{"compound": "B2 AlIr", "space_group": "No. 221", "system": "-2.25% uniaxial strain along [001], other dimensions held", "method": "PBEsol", "calculated energy gap [eV]": 0.00}